Compound	System	Functional	Remark	Transition level above valence band of 4H-SiC (-1/-2) [eV]
interstitial C near the interface of SiO2 on 4H-SiC(1-100)	1.0 Å into the amorphous SiO2 from interface 2, bonded to 1 C + 1 O at charge +2, bonded to 1 C + 1 O + 1 Si at charge -2	DFT-r2SCAN	one site in one model; one charge is only metastable; not converged with the cell's size; the same calculation in HSE06 missed its lab check	3.41